DFT results

Compound, Space group, Case, Functional, Remark, Result
YPt2Al, R-3m, "neutral Pt vacancy, 32-atom cell", TASK, -, N(E) within ~0.4 eV of EF 0.429 states/eV per atom
rocksaline MgMoN₂, -, "substitutional Ge impurity at the Mo site, dopant: Ge, 25%", HSE06, -, calculated maximum gap around the Fermi energy 1.151 eV; calculated HOMO-LUMO gap 1.151 eV
Fe2CoPt3, P4/mmm, "Ni substituting for Fe (site 2 of 2), 25% Ni", r2SCAN, -, N(E) within ~0.4 eV of EF 0.765 states/eV per atom; spin polarization around the Fermi energy -60.06 %; total magnetic moment per cell 16.75 μ_B; max. atomic spin moment ms 3.288 μ_B
V₃Mo₂(112̄0) surface, R3̄m, film 4.2 angstroms in thickness, r2SCAN+SOC, -, work function φ 4.55 eV
In₃P₂As, P4̄m2, "substitutional Ga impurity at the In site (site 2 of 3), 1/24 substitution", PBEsol, -, substitution energy E_sub -0.20 eV
Mg₃HfPd₄, I4/mmm, "neutral Pd on the Mg site (next to 4 Hf, 2 Mg and 8 Pd), 32-atom host supercell", PBEsol, -, N(E) within ~0.4 eV of EF 0.545 states/eV per atom
Ti₂GeO₆, P4₂/mnm, -, HSEsol, -, calculated maximum gap around the Fermi energy 2.974 eV; calculated HOMO-LUMO gap 2.974 eV
SnPt₄Se₁₀, P3̄m1, -, LDA, doubtful: it includes the strain energy of another functional's geometry, enthalpy of formation -0.39 eV/atom
Mn₂CoAl, F4̄3m, "substitutional Ge impurity at the Co site, 1/8 substitution", HSE06, "doubtful: the run may have ended in a false, metastable or unconverged electronic or spin state", total magnetic moment per cell 69 μ_B; max. atomic spin moment ms 3.953 μ_B
TiMoC, R3m, -, r2SCAN+SOC, -, N(E) within ~0.2 eV of EF 0.701 states/eV per atom; average Fermi velocity 2.553 10⁵ m/s
ordered Cd₀.₈Zn₀.₂S₀.₂Te₀.₈(112̄0) surface, R3m, film 6.6 angstroms in thickness, r2SCAN, -, ionization energy 5.60 eV
NbV₅, P3̄m1, -, PBEsol, -, lowest optical-branch frequency at the BZ center (negative for an imaginary mode) 141.1 cm^-1